First-principles data

| Formula | System | Method | Remark | Activation barrier for diffusion [eV] |
|---|---|---|---|---|
| single O atom inserted into amorphous Ti$_{35}$Si$_{22}$N$_{43}$ | one simulation cell, top saddle of the lowest-energy percolating diffusion path, with Si at 1.84 Å, Si at 1.85 Å and Ti at 2.09 Å, ZPE neglected | RPBE on rescaled r²SCAN geometries | not checked against measurements; a most stable site has a host atom moved to another place, and a lower one may have been missed; for H in metallic glasses such barriers are mostly above the measured ones; a learned potential made the glass | 2.56 |
| single O atom inserted into amorphous W$_{36}$Si$_{14}$N$_{50}$ | one simulation cell, top saddle of the lowest-energy percolating diffusion path, with Si at 1.64 Å, Si at 1.66 Å and N at 2.16 Å, ZPE neglected | PBEsol on rescaled r²SCAN geometries | not checked against measurements; for H in metallic glasses such barriers are mostly above the measured ones; a learned potential made the glass | 3.68 |
| an extra N atom in amorphous Ta50N32O18 | mean over cells, without zero-point energy | PBEsol on rescaled r²SCAN geometries | not checked against measurements; a site's energy may be too low, if the glass itself settled; a most stable site has a host atom moved to another place, and a lower one may have been missed; a cell of the glass isn't fully settled; the settled glass's own saddles weren't calculated, which makes the barrier unsure; an unconverged hop may be higher; exchange with the host's own atoms wasn't searched, and may be easier; for H in metallic glasses such barriers are mostly above the measured ones; a learned potential made the glass | 2.47 |
| single C atom inserted into amorphous TiSi | mean of the supercells, without zero-point correction | r2SCAN | not checked against measurements; a site's energy may be too low, if the glass itself settled; a most stable site has a host atom moved to another place, and a lower one may have been missed; for H in metallic glasses such barriers are mostly above the measured ones; a learned potential made the glass | 2.30 |
| single B atom inserted into amorphous Ti$_{60}$Ni$_{40}$ | in one cell, at the highest saddle of the easiest endless path, with nearby atoms Ni 1.88, Ni 1.93, Ti 2.17, Ti 2.23, Ti 2.25, Ti 2.41 Å away, without zero-point energy | r2SCAN | not checked against measurements; a most stable site has a host atom moved to another place, and a lower one may have been missed; the chain of hops may not join up in DFT; a learned potential made the glass | 2.08 |
| an extra Cl atom in amorphous Ta50Si20N30 | in one cell, at the highest saddle of the easiest endless path, with nearby atoms Ta 2.50, Si 2.54, Ta 2.54, N 2.56, Si 2.60, Ta 2.62, N 2.65 Å away, without zero-point energy | RPBE on rescaled r²SCAN geometries | not checked against measurements; a site's energy may be too low, if the glass itself settled; a most stable site has a host atom moved to another place, and a lower one may have been missed; the chain of hops may not join up in DFT; for H in metallic glasses such barriers are mostly above the measured ones; a learned potential made the glass | 2.49 |
| an extra Cl atom in amorphous Al60Ti40 | mean over cells, without zero-point energy | RPBE on rescaled r²SCAN geometries | not checked against measurements; a site's energy may be too low, if the glass itself settled; a most stable site has a host atom moved to another place, and a lower one may have been missed; the glass itself settled at a site, which makes this unsure; the chain of hops may not join up in DFT; for H in metallic glasses such barriers are mostly above the measured ones; a learned potential made the glass | 1.88 |
| an extra O atom in amorphous W64B20N16 | mean over cells, without zero-point energy | RPBE on rescaled r²SCAN geometries | not checked against measurements; a most stable site has a host atom moved to another place, and a lower one may have been missed; an unconverged hop may be higher; for H in metallic glasses such barriers are mostly above the measured ones; a learned potential made the glass | 2.07 |
| single F atom inserted into amorphous Ta$_{50}$N$_{32}$O$_{18}$ | in one cell, at the highest saddle of the easiest endless path, with nearby atoms O 2.14, Ta 2.20, O 2.33, O 2.34, Ta 2.35, Ta 2.41 Å away, without zero-point energy | RPBE on rescaled r²SCAN geometries | not checked against measurements; a site's energy may be too low, if the glass itself settled; a cell of the glass isn't fully settled; the settled glass's own saddles weren't calculated, which makes the barrier unsure; a most stable site has a host atom moved to another place, and a lower one may have been missed; for H in metallic glasses such barriers are mostly above the measured ones; a learned potential made the glass | 3.60 |
| an extra O atom in amorphous Ta4N5 | in one cell, at the highest saddle of the easiest endless path, with nearby atoms Ta 1.96, Ta 1.96, Ta 2.07 Å away, without zero-point energy | PBEsol on rescaled r²SCAN geometries | not checked against measurements; a most stable site has a host atom moved to another place, and a lower one may have been missed; for H in metallic glasses such barriers are mostly above the measured ones; a learned potential made the glass | 3.36 |
| an extra O atom in amorphous Mo2C | in one cell, at the highest saddle of the easiest endless path, with nearby atoms Mo 1.96, Mo 1.99, Mo 2.16, C 2.24, Mo 2.40 Å away, without zero-point energy | PBEsol on rescaled r²SCAN geometries | not checked against measurements; a most stable site has a host atom moved to another place, and a lower one may have been missed; for H in metallic glasses such barriers are mostly above the measured ones; a learned potential made the glass | 2.64 |
| single O atom inserted into amorphous NbN | mean of the supercells, without zero-point correction | PBEsol on rescaled r²SCAN geometries | not checked against measurements; a most stable site has a host atom moved to another place, and a lower one may have been missed; a cell of the glass isn't fully settled; the settled glass's own saddles weren't calculated, which makes the barrier unsure; for H in metallic glasses such barriers are mostly above the measured ones; a learned potential made the glass | 2.83 |
| an extra O atom in amorphous Ni50Zr50 | mean over cells, without zero-point energy | PBEsol on rescaled r²SCAN geometries | not checked against measurements; a site's energy may be too low, if the glass itself settled; a most stable site has a host atom moved to another place, and a lower one may have been missed; for H in metallic glasses such barriers are mostly above the measured ones; a learned potential made the glass | 1.69 |
| an extra F atom in amorphous TaN | in one cell, at the highest saddle of the easiest endless path, with nearby atoms Ta 2.10, Ta 2.10, Ta 2.20, Ta 2.32 Å away, without zero-point energy | PBEsol on rescaled r²SCAN geometries | not checked against measurements; a most stable site has a host atom moved to another place, and a lower one may have been missed; an unconverged hop may be higher; for H in metallic glasses such barriers are mostly above the measured ones; a learned potential made the glass | 3.13 |
| single C atom inserted into amorphous WN | single cell, highest saddle of the easiest percolating path, neighbours N 1.37, W 2.01, W 2.02, W 2.32 Å, no ZPE | PBEsol on rescaled r²SCAN geometries | not checked against measurements; a most stable site has a host atom moved to another place, and a lower one may have been missed; a lower path may have been missed; for H in metallic glasses such barriers are mostly above the measured ones; a learned potential made the glass | 3.27 |